crystal  case  functional  remark  A_iso(²⁹Si) [MHz]  axial spin-dipolar term b of the ²⁹Si A-tensor (A∥ = a_iso + 2b) [MHz]
Si-I  divacancy, charge +1, spin 1/2, about C2h symmetry, nucleus: Si with 4 Si at 2.35 to 2.37 Å, 5.91 Å from the atom with the most spin, mean of 4 alike  r²SCAN on HSE06 geometries  the ground state is unsure; not the lowest state that a search found; the isotropic part lacks core polarization  -8.47  -1.40